| formula | symmetry | system | theory | remark | result | experiment |
|---|---|---|---|---|---|---|
| Mg2GeO4 | Fd-3m | Cu substituting for Ge, 12.5% Cu | DFT (PBEsol) | - | theoretical largest energy gap near the Fermi level 2.495 eV; theoretical energy gap between occupied and unoccupied states 0.375 eV | Mg2GeO4 (spinel, Fd-3m): optical gap 5.1 eV (film, spectroscopic ellipsometry) |
| Cs2BaCd2Se4 | C2/m | - | DFT (PBEsol) | - | Debye temperature from elastic wave velocities 155.8 K | - |
| Y4Ru3Rh | P4/mmm | substitutional silver on the ruthenium site (site 2 of 3), 1 out of 12 | DFT (PBEsol) | - | N(E) within ~0.4 eV of E_F 0.626 states/eV per atom | - |
| ScPd4Au5 | P-1 | - | MACE-MPA-0 (machine-learned potential) | - | lowest optical-branch frequency at the BZ center (negative for an imaginary mode) 70.35 cm^-1 | - |
| Ag2Ga2Se3Po | C2 | substitutional arsenic on the selenium site (site 1 of 2), 1 out of 12 | r2SCAN meta-GGA | - | a-axis lattice constant 12.96 Å; length of lattice vector b 5.978 Å; lattice parameter c 6.223 Å; ⟨d_NN⟩ (dopant site, 4-fold coordination) 2.477 Å; volume change per atom -0.242 % | - |
| B4PAsSb2 | R3m | (11-20) face, film thickness 5.2 Å | HSE06 hybrid DFT | - | theoretical E_g 0.00 eV | - |
| Rb2NaHoF6 | I4/m | Y substituting for Ho, 1 in 4 | DFT (PBEsol) | - | total magnetic moment per cell 12 Bohr magnetons; maximum site-projected spin moment 3.858 Bohr magnetons | - |
| NiSbTe | P2_13 | - | HSE06 hybrid DFT | - | theoretical E_g 0.00 eV | - |
| La2SnGe2 | P4/mbm | - | r2SCAN meta-GGA | - | a-axis lattice constant 7.674 Å; lattice parameter c 4.494 Å; density ρ 6.799 g/cm³; mean distance to the closest neighbouring atom 2.883 Å; average distance between Sn and its 4 nearest neighbours 3.075 Å | - |
| Co2Pd3Pt5Cu6 | P1 | - | r2SCAN meta-GGA | - | density ρ 13.94 g/cm³; mean distance to the closest neighbouring atom 2.524 Å; a-axis lattice constant 4.773 Å; length of lattice vector b 5.467 Å; lattice parameter c 8.861 Å; average distance between Pd and its 12 nearest neighbours 2.740 Å | - |
| Ga3Al2N2Sb3 | Cm | - | r2SCAN meta-GGA | - | volume per atom 20.1 Å^3/atom | - |
| YScNb2O8 | I-4 | - | LAK | doubtful | harmonic average of the effective mass of holes over crystal directions 2.012 m₀ | - |